Simulation summary

With RPBE//rev-vdW-DF2, we obtain for the elementary step SiH$_{4}$* → SiH$_{3}$* + H* on the Si termination of TaSi$_{2}$(10$\bar{1}$2) at 17.7 nm⁻² Ta precoverage (simulation cell of 1.53 nm² in the surface plane) (remark: the layer has a lower arrangement that the search missed) an E$_{TS}$ − E(gas-phase reactant) of -2.14 eV.
Calculations on the reaction MoO2Br2* → MoOBr2* + O* on Si-terminated tetragonal MoSi2(112) precovered with 6.5 Br per nm² (1.24 nm² cell) with optB88-vdW//rev-vdW-DF2 (remark: the same calculation in rev-vdW-DF2 missed its lab check on clean surfaces' barriers; the layer has a lower arrangement that the search missed; the saddle has no imaginary mode on a rigid slab; the surface itself rearranges) yield an E$_{TS}$ − E(gas-phase reactant) of -0.90 eV and a change in transition-state energy from the clean surface, with both energies relative to the gas of 1.83 eV.